TiN(001)/monoclinic ZrO2(010)/TiN(001) capacitor with excess oxygen (5.5 atoms/nm²), Zr atom (bonded to 6 O at 2.04 to 2.26 Å and 1 F at 2.21 Å; bonded to the added F; 3.4 Å into the monoclinic ZrO2(010) from the electrode's outer plane) at interstitial F (2.1 Å into the monoclinic ZrO2(010) from the electrode's outer plane) in a stack / r²SCAN ΔSCF (remark: atoms' shifts narrowly missed their lab check; one small model of the interface; includes a wider rearrangement of the stack; a final state screened by an electron from the metal, up to 1 eV under the poorly screened one; the oxide's binding energies are probably too high) / EB^F(Zr 3d, solid) − EB^V(Zr 3d, ZrF4 gas): -9.20 eV